First-principles data

1. gas-phase reaction SEt2 → SEt + Et: a collision-limit estimate on CCSD(T)//PBE0-D3(BJ) (remark: not checked against measurements) log10 of an upper bound on the high-pressure rate constant in s⁻¹ at 200 °C -12.9, log10 of an upper bound on the high-pressure rate constant in s⁻¹ at 300 °C -7.1, log10 of an upper bound on the high-pressure rate constant in s⁻¹ at 400 °C -3.1
2. SiO2 in the amorphous state, one Ar atom: r2SCAN on r2SCAN+rVV10 geometries (remark: not checked against measurements; a learned potential made the glass) energy barrier for permeation from the gas phase to the highest saddle point on the most favourable path through the glass, median across 5 simulation cells 1.38 eV, median diffusion activation energy E_D (5 cells, maximum along the most favourable pathway through the glass, measured from the most stable site) 1.40 eV
3. Al(CH3O)I2* → Al(CH3O)I* + I* on the Al-terminated Al3Ta(110) surface: RPBE//rev-vdW-DF2 (remark: this method puts whole depositions too far uphill) reaction energy relative to isolated adsorbed species, without coadsorbate interactions 0.31 eV
4. In2O3 in the amorphous state, O atom (bonded to 3 In; 3.09 Å from the defect) at interstitial H (charge +1; as a hydroxyl; nearest metals In at 2.5 Å, In at 2.6 Å, In at 2.9 Å, In at 3.1 Å and In at 3.3 Å): HSE06 on r2SCAN geometries (remark: such values missed their lab check; a learned potential made the glass; the structure isn't a minimum in HSE06) ¹⁷O C_Q -2.22 MHz
5. fluorine adatom on a clean copper (111) surface, coverage of 1.14 nm⁻²: r2SCAN+rVV10 q_ads (Bader, net) -0.72 e, ΔΦ 0.17 eV, absolute value of the Hirshfeld magnetic moment on the adsorbate 0.00 μ_B
6. Ru(0001), with a quarter layer of O in hcp hollows (2×2), surface O atom (bonded to 2 Ru, and to Ge of the adsorbate; 0.5 Å above the adsorbate-free surface's top heavy atom) beside reacted GeCl4 (split into Cl2Ge (on O and Ru) and 2 × Cl (on Ru)), coverage 0.99 per nm²: RPBE ΔSCF on r2SCAN+rVV10 geometries (remark: its lab check passed, but had no case like this; other products may be lower) oxygen 1s electron binding energy below the Fermi level after calibration against a single experimental peak 529.83 eV
7. monoclinic HfO2 (P21/c), Zr on Hf's site, charge -1, spin 1/2, about C1 symmetry, nucleus: Hf with 7 O at 2.05 to 2.25 Å, 5.77 Å from the atom with the most spin: HSE06 (remark: hardly checked against measurements for such a metal; the orbital term is left out, and may be large; the isotropic part lacks core polarization) smallest-magnitude principal value of the ¹⁷⁷Hf hyperfine tensor 8.20 MHz, intermediate-magnitude principal value of the ¹⁷⁷Hf hyperfine tensor 8.76 MHz, largest-magnitude principal value of the ¹⁷⁷Hf hyperfine tensor 9.00 MHz
8. gaseous WOS, name: oxosulfidotungsten: r2SCAN-D4//ωB97X-D3(BJ) (remark: a ground state's spin is unsure) relative electronic energy of the triplet (singlet = 0) -0.01 eV
9. polar orthorhombic (space group No. 29, Pca2_1) ZrO2 containing V on 12.5% of cation sites and compensating cation-site vacancies on 3.12% of cation sites, at zero stress, single quasirandom Zr27V4O64 supercell without domain walls, tensor axes: 1 long axis, 3 along P (P = 0 in fluorite): LDA (remark: not checked against measurements; uncertain, as one strain is very soft) piezoelectric coefficient d33 -3.0 pm/V, piezoelectric coefficient d31 -2.4 pm/V, piezoelectric coefficient d32 -4.4 pm/V, piezoelectric coefficient d15 -4.3 pm/V, piezoelectric coefficient d24 14.4 pm/V
10. W(100) without adsorbates, one impact of a neutral 8 eV He atom, normally incident, aimed 1.86 Å from one top-layer W atom and 1.91 Å from another, substrate temperature 0 K, depths relative to the highest substrate atom, negative above it: r2SCAN molecular dynamics (remark: one trajectory, not a mean) potential energy gain after 103.2 fs 0.81 eV
11. amorphous In-Ga-Zn oxide (In:Ga:Zn = 5:1:6), O atom (bonded to 1 In, 2 Ga and 1 Zn; 3.04 Å from the defect) at an O vacancy (charge 0; the missing O was bonded to 1 In, 1 Ga and 1 Zn; nearest metals Ga at 1.5 Å, Zn at 1.7 Å, In at 2.4 Å, Zn at 3.2 Å and In at 3.7 Å): HSE06 on r2SCAN geometries (remark: such values missed their lab check; a learned potential made the glass) ¹⁷O C_Q -2.55 MHz
12. Rh thermal ALD on Rh(211) with Rh(acac)(CO)2 as the precursor and NH3 as the co-reactant, doses: 10 Pa for 2 s then 100 Pa for 10 s, with 5 s purges, acac: acetylacetonate: a mean-field microkinetic model on RPBE//rev-vdW-DF2 (worse than guessing on published processes) (remark: this model missed its lab check; every site acts as a step edge in the model; the precursor already loosens a ligand as it lands; the model has no sink for the precursor's carbon, so any that stays limits growth; saturation is unsure, as dense layers rebuild the surface; self-limited growth, with solid C favoured) net GPC (Rh, 300 °C) 1.6 atoms/nm²